Simulation summary

## gas-phase dissociation AlHMe → AlH + CH3
PBE0-D3(BJ)//ωB97X-D3(BJ) results
remark: not checked against measurements
bond dissociation energy at 0 K: 2.07 eV

## β-Si3N4 [P63/m], Al on Si's site next to interstitial O, charge 0, spin 1/2, about C1 symmetry, nucleus: N with 2 Si at 1.73 to 1.74 Å and 1 Al at 1.84 Å, 2.33 Å from the atom with the most spin
DFT-HSE06 results
nitrogen-14 hyperfine interaction tensor eigenvalue closest to zero: 0.04 MHz
¹⁴N principal hyperfine coupling constant (middle by magnitude): -0.16 MHz
largest-magnitude principal component of the nitrogen-14 hyperfine interaction: 60.8 MHz
part of the ¹⁴N hyperfine constant a_iso due to core-electron spin polarization: -20.1 MHz

## a regular O atom near the interface of amorphous HfO2 on amorphous In3GaZn2O8, 3.4 Å into the amorphous HfO2 from interface 2, total charge +1, reaction: O-H → H on another O, sought towards the channel's middle
DFT-r2SCAN results
remark: one path at one site in one model; the products have a lower arrangement; not checked against measurements
reverse energy barrier: 0.31 eV
reaction energy (negative = exothermic): -0.06 eV

## monoclinic HfO2 [P21/c], vacancy of O, charge -2, spin 1, on the O site with 4 Hf at a mean 2.20 Å, about C1 symmetry, nucleus: Hf with 6 O at 2.09 to 2.25 Å, 3.25 Å from the atom with the most spin
DD-PBE0 on HSE06 geometries results
remark: the ground state is unsure
spin density integrated over the atom's Voronoi cell: 0.302 electrons

## gas-phase reaction SiH3Br → SiH2Br + H
ωB97M(2)//PBE0-D3(BJ) results
bond-breaking enthalpy at 298 K: 382.8 kJ/mol

## dehydrated a-SiO2 (strained, exposed Si sites, 1.4 free OH nm⁻²), Cl atom (bonded to Hf; one of 4 alike) of intact adsorbed HfCl4, surface coverage 0.69 nm⁻²
r2SCAN on r2SCAN+rVV10 geometries results
remark: one small patch, and a learned potential made the glass; the surface is metastable, as it has a lower form; at best metastable, as a reacted form is lower
ground-state Bader charge of Cl: -0.62 e
Bader charge on core-ionised Cl, counting the hole's positive charge: 0.09 e
core-hole-induced increase in the adsorbate's Bader electron count (overestimates CT): 0.08
spread of the Cl 2p3/2 initial-state shifts across like atoms (highest minus lowest): 0.13 eV

## Si, native Si interstitial (Si_{i}), charge +2, Td symmetry, atom: the defect's Si, with 10 Si as neighbours
DFT-r2SCAN results
highest single-atom vibrational wavenumber with all other atoms frozen: 242 cm^-1
Einstein wavenumber along the intermediate principal axis (all other atoms fixed): 242 cm^-1
Einstein wavenumber along the softest principal axis (all other atoms fixed): 241 cm^-1
highest single-atom vibrational wavenumber in a 64-site cell with one k-point and all other atoms frozen: 241 cm^-1

## a-Al2O3 with a surface OH coverage of 7.2 per nm², trimethylgallium adsorbed, 1.11 nm² surface unit cell
transition-state theory on r2SCAN+rVV10 results
remark: not checked against measurements; includes a surface proton's move; one patch of a glass that a learned potential made; the slab has a lower form
Arrhenius activation energy of molecular desorption at 250 °C: 1.22 eV
log10 of the prefactor of molecular desorption in s⁻¹ at 250 °C: 18.4
lg(k_des/s⁻¹), molecular desorption, T = 150 °C: 3.8
lg(k_des/s⁻¹), molecular desorption, T = 250 °C: 6.6
lg(k_des/s⁻¹), molecular desorption, T = 350 °C: 8.5
lg(k_des/s⁻¹), molecular desorption, T = 450 °C: 9.8

## β-SiC, interstitial Cr atom (Cr_{i}), at the lowest point of the migration energy curve
DFT-PBEsol results
remark: not checked against measurements
triply degenerate eigenvalue of the elastic dipole tensor (q = +1, E_F = E_v, > 0 for dilatation of the crystal): 16.1 eV

## H3PO4 attack on cluster-modeled low-k organosilicate (Si(CH3)(OH)2-OSi(OH)3) in water with Si-O bond rupture, etchant conc. 1 M, 3 added explicit waters, 2nd alternate to the lowest path located, associative type
LC-ωPBE-D3(BJ)/SMD//B3LYP-D4 results
remark: this method missed its lab check
Gibbs free energy of activation ΔG‡ at 25 °C for the greatest climb from the reactants or any previously reached minimum: 95.2 kJ/mol

## the gas-phase dissociation HfHF3 → HfF3 + H
CCSD(T)//ωB97X-D3(BJ) results
remark: not checked against measurements
bond dissociation energy at 0 K: 3.40 eV

## amorphous Ga2O3, O atom (bonded to 3 Ga at 1.85 to 2.00 Å), defect-free, quenched sample 2
r2SCAN with semicore states results
remark: such values missed their lab check; a learned potential made the glass
¹⁷O quadrupole coupling constant (C_Q): 4.79 MHz